DFT results

Q: What does LAK give for F at O's lattice site in an m-HfO$_{2}$(010) stack between TiN(001) electrodes, excess O 7.5 nm⁻² (1.6 Å from the outermost electrode layer at interface 1, site with 1 Hf + 1 Ti nearest neighbours, areal density 9.4×10¹³ cm⁻²) (remark: one site in one model; only its sign was checked against measurements)?
A: The electron barrier shift (positive for an increase in effective work function) is -0.08 eV.

Task: estimate the r2SCAN result for interstitial oxygen in a stack of amorphous ZrO$_{2}$ sandwiched between TiN(001) electrodes with 5.2 more O atoms per nm² (separation of 1.9 Å from the electrode's top atomic plane facing interface 1, areal concentration 8.6×10¹³ cm⁻²) (remark: one site in one model; only its sign was checked against measurements).
Answer: electron barrier shift (positive for an increase in effective work function) 0.07 eV

Task: estimate the PBEsol result for an extra F atom at an interstitial site in a stack of monoclinic HfO$_{2}$(001) between Ti$_{3}$AlC(001) electrodes (at a depth of 4.1 Å into the electrode from interface 1, 7.5×10¹³ cm⁻²) (remark: one site in one model; the oxide holds a little charge at the Fermi level; only its sign was checked against measurements).
Answer: electron barrier shift (positive for an increase in effective work function) 0.00 eV

Q: What does HSE06 give for Al incorporated in place of Hf in a stack of (010)-oriented monoclinic HfO$_{2}$ between (110)-oriented tungsten electrodes with 5.6 additional O per nm² (monoclinic HfO$_{2}$ region, 3.0 Å away from the last atomic plane of the electrode at interface 1, bonded to 6×O, 9.4×10¹³ cm⁻²) (remark: one site in one model; another form of the defect shifts it differently; only its sign was checked against measurements)?
A: The electron barrier shift (positive for an increase in effective work function) is 0.12 eV.

Q: What does PBEsol give for Ti incorporated in place of Hf in a stack of (010)-oriented monoclinic HfO$_{2}$ between (110)-oriented molybdenum electrodes with 5.6 additional O per nm² (monoclinic HfO$_{2}$ region, 3.2 Å away from the last atomic plane of the electrode at interface 1, bonded to 7×O, 9.4×10¹³ cm⁻²) (remark: one site in one model; only its sign was checked against measurements)?
A: The electron barrier shift (positive for an increase in effective work function) is 0.07 eV.

Task: estimate the LAK result for an extra H atom at an interstitial site in a stack of monoclinic HfO$_{2}$(001) between TaN(001) electrodes (at a depth of 3.3 Å into the electrode from interface 1, 7.5×10¹³ cm⁻²) (remark: one site in one model; includes a wider rearrangement of the stack; only its sign was checked against measurements).
Answer: electron barrier shift (positive for an increase in effective work function) 0.00 eV

Task: estimate the r2SCAN result for C on O's site in a stack of amorphous HfO2 and amorphous SiO2 between TiN(001) electrodes with 1.7 more O per nm² (distance 2.1 Å to the electrode's outermost atomic plane, interface 1 with amorphous HfO$_{2}$, bonds to 2 Hf + 1 Ti, 8.6×10¹³ cm⁻²) (remark: one site in one model; includes a wider rearrangement of the stack; only its sign was checked against measurements).
Answer: electron barrier shift (positive for an increase in effective work function) 0.00 eV

Task: estimate the HSE06 result for La on Al's site in a stack of amorphous Al2O3 between Mo(110) electrodes (2.7 Å from the electrode's outer plane at interface 1, at a site bonded to 4 O, 8.9×10¹³ per cm²) (remark: one site in one model; includes a wider rearrangement of the stack; only its sign was checked against measurements).
Answer: electron barrier shift (positive for an increase in effective work function) 0.17 eV

Q: What does r2SCAN give for interstitial O in a stack of orthorhombic Hf0.5Zr0.5O2 between TiN(111) electrodes (1.2 Å from the electrode's outer plane at interface 2, 6.3×10¹³ per cm²) (remark: one site in one model; the oxide holds a little charge at the Fermi level; only its sign was checked against measurements)?
A: The electron barrier shift (positive for an increase in effective work function) is -0.02 eV.